When the reaction O-H* + SiH(NMe2)3 → O-SiH(NMe2)2* + HNMe2 (first ligand exchange) on hydroxylated m-HfO2(001) with 7.6 bridging OH per nm² (slab area 1.06 nm² per cell) is calculated with r2SCAN+rVV10, the vibrational zero-point contribution to the energy barrier from the adsorbed state is -0.02 eV, the zero-point energy correction to the transition-state energy relative to the separated reactants is 0.02 eV, the ZPE correction to the pre-reaction adsorption energy is 0.04 eV and the zero-point energy correction to the reaction energy (separated reactants to separated products) is 0.03 eV.

When P at the Si position paired with B at the C position (PSi–BC) in beta-silicon carbide (3C polytype, charge +1, spin 1/2, about Cs symmetry, nucleus: C with 4 Si at 1.87 to 1.89 Å, 3.15 Å from the atom with the most spin, mean of 2 alike) is calculated with r2SCAN on HSE06 geometries (remark: probably depends on the cell's size; in a test radical the isotropic part was over 25% off the all-electron value), the A_iso(¹³C) is 3.74 MHz and the ¹³C anisotropic hyperfine parameter b (A∥ = a + 2b) is 2.71 MHz.

We ran RPBE on Ti2AlN (P63/mmc) (MAX-phase structure, in tension along [10-10], other stresses relaxed) (remark: not checked against measurements) and found that its ε_eng at peak tensile stress is 25 %.

When an N atom (in Cl3H3N2W; bonded to H, N and W) of the adsorbed product of the step N-WCl4* + N2H4 → N-WCl3(NHNH2)* + HCl (earlier: WCl5 binds at N-H and loses Cl as HCl) on β-Si3N4(0001) with 6.0 NH2 and 6.0 NH per nm² (coverage 0.67 per nm²) is calculated with HSE06 ΔSCF on r2SCAN+rVV10 geometries (remark: its lab check passed, but had no case like this; the product may have lower forms), the BE(N 1s) relative to E_vac of the surface prior to adsorption (single-line experimental calibration) is 402.34 eV and the N 1s core-level shift with respect to the substrate line is 1.90 eV.

We ran r2SCAN+rVV10 on the band of the Al-O stretch of OH bonded to Al (2 modes per cell) at the reacting site after the step O-H* + HfCl4 → O-HfCl3* + HCl on AlN(10-10) surface with each top-layer Al capped by one OH and each top-layer N by one H (supercell cross-section 0.9 nm²) (remark: the product may have lower forms) and found that its average length of the stretching bonds is 1.722 Å and its longitudinal interatomic force constant (Cartesian IFC) of the bond is 20.7 eV/Å².

We ran HSE06-D3(BJ)//r2SCAN+rVV10 with a ωB97M-V cluster correction on the etch step (*O)SiF3 + HCl(g) + NH3(g) → *OH + NH3(g) + SiClF3(g) (HCl breaking the last Si-O back bond, with NH3 as the proton's relay; once the site has reacted with 2 HF) on hydroxylated (101) face of α-cristobalite (SiO2) bearing 4.9 Q³ silanols per nm² (supercell cross-section 1.63 nm²) (remark: not checked against measurements; a better way to the gas may need less) and found that its ΔE_des for removal of both gas-phase products is 1.10 eV.

We ran LC-ωPBE-D3(BJ)/SMD//B3LYP-D4 on Ti–O bond cleavage by F⁻ in the titanium silicate cluster model Ti(OSiH3)2(OH)-OSiH3 in aqueous solution (3 additional explicit H₂O, etchant at 1 mol L⁻¹, path starting with binding of the new group at the metal center) (remark: this method missed its lab check; includes the metal's uptake of water; the metal may hold too few waters; forms with a further bridge, which can be much lower, were left out) and found that its relative Gibbs energy of the pre-reactive complex (25 °C, separated reactants as zero) is 27.4 kJ/mol, its Gibbs free energy change at 25 °C from the separated reactants to transition state 1 (Ti-F bond-forming step) is 28.3 kJ/mol, its ΔG of the first intermediate (bond unbroken, new non-aqua ligand on the metal) vs. separated reactants at 25 °C is 0.2 kJ/mol, its G_rel of the 2nd TS (H transfer, 25 °C, reference: reactants at infinite separation) is 32.3 kJ/mol, its free energy of intermediate 2, with the bond unbroken and a new non-aqua ligand on the metal centre, relative to the isolated reactants at 25 °C is 18.8 kJ/mol and its relative free energy of the product complex (PC) at 25 °C, with the sum of the isolated reactants set to zero is 15.2 kJ/mol.

We ran GGA-PBEsol on boundary diffusion of Mo in hcp Ru along the (11-22)[1-100] symmetric tilt boundary (remark: the same calculation in r2SCAN missed its lab check) and found that its substitutional Mo energy relative to the most stable Mo site there is 0.00 eV and its excess energy of the Mo_Ru–V_Ru defect complex over the most favorable Mo state there is 2.42 eV.

When As on Mg's site in MgZn7Se8 (F-43m) (an ordered alloy) is calculated with HSE06 hybrid DFT (remark: the host's gap may be too narrow), the E(+2/+1) - E_VBM is 0.33 eV, the E_CBM - E(+2/+1) is 2.16 eV, the E(+1/0) - E_VBM is 1.87 eV, the E_CBM - E(+1/0) is 0.62 eV, the E(0/−1) - E_VBM is 2.28 eV and the E_CBM - E(0/−1) is 0.22 eV.

We ran rev-vdW-DF2 on Si2H6 on Si-terminated tetragonal WSi2(112) with 12.9 preadsorbed O atoms per nm² (cell cross-section 1.24 nm^2) (remark: the surface itself rearranges; may include a further rebuilding of the surface) and found that its Bader net charge Q_ads is 0.09 e, its ΔWF on adsorption is -0.67 eV and its top harmonic vibrational frequency of the adsorbed species is 2184 cm⁻¹.

When oxygen vacancy near the Al2SiO5/GaN(0001) interface (2.6 Å deep in a-Al2SiO5 on Ga-face GaN (0001), interface 1, 2 Si neighbours) is calculated with HSE06 hybrid DFT (remark: one site in one model; a metastable level; includes a wider rearrangement of the stack; not converged with the cell's size; a lower structure may be missing; this method missed its lab check; includes rebonding), the defect transition level above the valence band of GaN for charge +1 → +2, without lattice relaxation after the transition is 0.62 eV, the Franck-Condon relaxation energy in charge state +2 after the vertical transition from +1 is 1.99 eV and the mass-weighted distortion ΔQ (+2/+1) is 11.0 amu^½ Å.

We ran HSE06 hybrid DFT on Bi at the Y position (BiY) in cubic yttrium(III) oxide (6-fold O-coordinated Y site, mean distance 2.28 Å, total magnetic moment 1 μB for q = -1 and 0 μB for q = -2, metastable configuration for q = -1) (remark: one charge is never the lowest (negative U)) and found that its E(−1/−2) - E_VBM is 4.41 eV and its E_CBM - E(−1/−2) is 1.25 eV.

When an O atom (neighbours Ga at 1.89 Å (which has 4 O), In at 2.16 Å (4 O), In at 2.19 Å (5 O), In at 2.44 Å (5 O); 2.53 Å from the defect) at an O vacancy holding one H (charge +1; as H on metal; the missing O was bonded to 3 In; nearest metals In at 2.1 Å, In at 2.2 Å, In at 2.6 Å, Ga at 2.7 Å and Ga at 3.2 Å) in amorphous indium gallium zinc oxide with an atomic ratio of In:Ga:Zn = 2:1:3 is calculated with r2SCAN meta-GGA (remark: such values missed their lab check; a learned potential made the glass), the ¹⁷O quadrupolar coupling constant C_Q is 3.14 MHz and the quadrupole asymmetry parameter η is 0.58.

When the reaction Ir(cod)* → Ir* + cod* on Ir(100) (cod: 1,5-cyclooctadiene) is calculated with RPBE//rev-vdW-DF2 (remark: a much lower path may exist; no saddle was found on the path), the peak energy of the proposed reaction pathway with respect to the adsorbed reactant is 1.71 eV.

We ran r2SCAN meta-GGA on an ordered alloy with O on 1 of 8 N sites in TiN (Fm-3m) (neutral Ti8N7O cell of symmetry Fm-3m, in tension along [100], other stresses relaxed) (remark: not checked against measurements; earlier instabilities weren't tested; the pure host has one before its peak) and found that its ideal tensile strength (first maximum of the true stress) is 29.7 GPa, its ε_eng at peak tensile stress is 12.5 % and its solute-induced relative change in the host's ideal strength in tension is -6.6 %.

When the gas-phase ligand exchange SnCl4 + BBr3 → SnBrCl3 + BBr2Cl is calculated with transition-state theory with Eckart tunneling on r2SCAN-D4//ωB97X-D3(BJ) (remark: not checked against measurements; part of the path wasn't followed, so the barrier may be higher), the log10 of the high-pressure-limit rate constant (cm³ molecule⁻¹ s⁻¹) at 100 °C is -21.7, the log10 of the high-pressure-limit rate constant (cm³ molecule⁻¹ s⁻¹) at 200 °C is -20.3, the log10 of the high-pressure-limit rate constant (cm³ molecule⁻¹ s⁻¹) at 300 °C is -19.3 and the log10 of the high-pressure-limit rate constant (cm³ molecule⁻¹ s⁻¹) at 400 °C is -18.7.

We ran LAK on r2SCAN geometries on a Zn atom (bonded to 4 O at 1.93 to 1.98 Å) in amorphous indium gallium zinc oxide with an atomic ratio of In:Ga:Zn = 5:1:6 (pristine, quenched model 7) (remark: such values missed their lab check; a learned potential made the glass) and found that its ⁶⁷Zn NMR quadrupolar coupling parameter C_Q is 17.5 MHz.

When a P vacancy near the interface of pseudomorphic In0.5Ga0.5P on GaAs(001) (6.3 Å into the In0.5Ga0.5P from interface 1, at a site bonded to 2 Ga + 2 In, Fermi level at the VBM of GaAs, against black P) is calculated with HISS (remark: one site in one model; not checked against measurements), the E_form(q = +1) is 2.29 eV, the E_form(q = 0) is 3.35 eV, the E_form(q = -1) is 4.54 eV and the E_form(q = -2) is 6.06 eV.

We ran DD-PBE0 on r2SCAN geometries on an extra Sc atom in amorphous Si2N2O (mean over cells' lowest sites) (remark: not checked against measurements; a learned potential made the glass; the guest binds to a flaw of the glass in some cells) and found that its E(+3/+1) - E_VBM is 1.86 eV.

We ran r2SCAN meta-GGA on a Ga vacancy defect paired with Zn at the Ga position (VGa–ZnGa) in gallium(III) arsenide (spin-polarized, total moment 0 μB at charge state -2 and 1 μB at charge state -3) (remark: the same atoms are lower as another defect; the spin is unsure; the pair isn't bound at some charges; other motions may carry the capture; such barriers missed their lab check, and real ones can be far lower) and found that its Marcus barrier for hole capture in charge state -3 is 0.78 eV.

We ran HSE06 ΔSCF on a Ge atom (bonded to 3 Si at 2.39 to 2.59 Å and 1 Ge at 2.51 Å; 2.1 Å from the defect's centre; 2.1 Å into the Si0.5Ge0.5 from the interface) at a Ge vacancy (charge -2; 0.7 Å into the Si0.5Ge0.5 from the interface) in a stack of pseudomorphic Si0.5Ge0.5/Si(001) (remark: atoms' shifts narrowly missed their lab check; one small model of the interface) and found that its Ge 2p XPS chemical shift relative to the average binding energy inside defect-free Si0.5Ge0.5 is -0.80 eV.

We ran HSE06 hybrid DFT on Mo on Al's site in InAlP2 (P-4m2) (remark: less sure for a partly filled d or f shell) and found that its E(+1/0) - E_VBM is 1.13 eV, its E_CBM - E(+1/0) is 1.13 eV, its E(0/−1) - E_VBM is 1.72 eV and its E_CBM - E(0/−1) is 0.55 eV.

When the reaction AlCl3(g) + NH2* → NH(AlCl2)* + HCl(g) (exchange with a surface group; the two bonds swap partners) at a surface In atom on H/InN(0001), with the reaction site excluded from the H coverage (75% H coverage of the top-layer atoms, H bonded to a neighbouring In, lateral cell area 1.30 nm²) is calculated with r2SCAN+rVV10 (remark: other bonds change too; the saddle covers only a later part of the step; the saddle may be that of another motion; the surface rearranged as it relaxed), the zero-point vibrational energy correction to Ea, relative to an intermediate is -0.18 eV and the zero-point energy correction to the transition-state energy relative to the separated reactants is -0.13 eV.

We ran LAK on r2SCAN geometries on an O atom (of a hydroxyl; neighbours Zn at 2.05 Å (which has 4 O), In at 2.16 Å (4 O); H at 0.968 Å; 0.97 Å from the defect) at interstitial H (charge -1; as a hydroxyl; nearest metals Zn at 2.4 Å, Zn at 2.5 Å, In at 2.6 Å, Ga at 2.9 Å and Ga at 3.3 Å) in amorphous indium gallium zinc oxide with an atomic ratio of In:Ga:Zn = 2:3:1 (remark: such values missed their lab check; a learned potential made the glass; metals trap two of the electrons, and in HSE06 such forms are almost never as stable as charge +1; includes a lasting rearrangement of the glass) and found that its ¹⁷O quadrupolar coupling constant C_Q is -6.45 MHz and its quadrupole asymmetry parameter η is 0.36.

When Cl transfer from adsorbed SiBrCl2 to the Mo/Si-terminated tetragonal MoSi2(110) surface to give SiBrCl* and Cl* is calculated with r2SCAN+rVV10//rev-vdW-DF2 (remark: not checked against measurements), the reaction energy relative to isolated adsorbed species, without coadsorbate interactions is -0.27 eV.

When the reaction AlH3(N(CH3)3)* → AlH2(N(CH3)3)* + H* on Al-terminated θ-CuAl2(001) precovered with 6.2 I per nm² (1.46 nm² cell) is calculated with harmonic transition-state theory on RPBE//rev-vdW-DF2 (remark: the layer rearranges into a higher form than its reference, and a lower one may exist; may be too fast, as any rise to the separated fragments isn't counted; the reactant is unbound in this method, so this means little), the log10 k_fwd (s⁻¹) at 200 °C is 8.0, the log10 k_fwd (s⁻¹) at 300 °C is 8.9 and the log10 k_fwd (s⁻¹) at 400 °C is 9.5.

When the band of the C-H stretch of CH3 bonded to N (the higher in wavenumber of 2 such; 2 modes per cell) at the reacting site after the step SiMe3(NMe2) → SiMe3* + NMe2* on uncovered (110) face of molybdenum (supercell cross-section 1.1 nm²) is calculated with rev-vdW-DF2 (remark: the product may have lower forms), the average length of the stretching bonds is 1.110 Å.

We ran r2SCAN on HSE06 geometries on Zn at the Al position paired with Zn at the Al position (ZnAl–ZnAl) in α-aluminium oxide (R-3c, #167) (charge 0, spin 1, about Ci symmetry, nucleus: Al with 6 O at 1.84 to 2.00 Å, 1.85 Å from the atom with the most spin, mean of 2 alike) (remark: HSE06, which gave the structure, may spread the hole too far) and found that its ²⁷Al CQ is 2.66 MHz and its Voronoi atomic spin population ρ is -0.004 electrons.

When an O atom (bonded to 3 In and 1 Ga; 3.88 Å from the defect) at interstitial H (charge -1; as a hydroxyl; nearest metals In at 2.4 Å, Ga at 2.5 Å, In at 2.8 Å, In at 2.8 Å and In at 3.2 Å) in amorphous indium gallium zinc oxide with an atomic ratio of In:Ga:Zn = 2:1:1 is calculated with LAK on r2SCAN geometries (remark: such values missed their lab check; a learned potential made the glass; it may ionize in a larger cell; metals trap two of the electrons, and in HSE06 such forms are almost never as stable as charge +1; includes a lasting rearrangement of the glass; the sign means little, as η is near 1), the ¹⁷O quadrupolar coupling constant C_Q is 2.03 MHz.

When Cl on O's site next to N on O's site in monoclinic ZrO2 (P21/c) (charge +3, spin 1/2, on the O site with 3 Zr at a mean 2.09 Å and the O site with 3 Zr at a mean 2.09 Å, about C1 symmetry, nucleus: Zr with 6 O at 2.07 to 2.34 Å and 1 N at 2.26 Å, 2.26 Å from the atom with the most spin) is calculated with r2SCAN on HSE06 geometries (remark: the isotropic part lacks core polarization; in a test radical the isotropic part was over 25% off the all-electron value), the axial hyperfine parameter b of ⁹¹Zr (defined by A∥ = a + 2b) is -0.80 MHz.

We ran GGA-PBEsol on wurtzite ZnO with Ga on 4.17% of the cation sites and compensating vacancies on 2.08% of the cation sites (stress-free, one quasi-random Zn45Ga2O48 cell, uniform polarization reversal through the layered hexagonal structure) and found that its Ps = ΔP/2 along the c axis is 85.1 μC cm⁻².

When the reaction Ni(Me-amd)2* → Ni(CH3NC(CH3)NCH2)(Me-amd)* + H* on Al/Ni-terminated NiAl(110) precovered with 7.3 CH3 per nm² (1.64 nm² cell, Me-amd: N,N'-dimethylacetamidinate) is calculated with optB88-vdW//rev-vdW-DF2 (remark: the same calculation in rev-vdW-DF2 missed its lab check on clean surfaces' barriers; the barrier may be far too high, as the path may not begin at the reactant's lowest pose; the surface itself rearranges; the layer rearranges into a higher form than its reference, and a lower one may exist; the clean surface was searched harder than the layer; it binds differently on the clean surface), the ΔEa,app (covered − clean), with gas-phase reference states is 2.59 eV.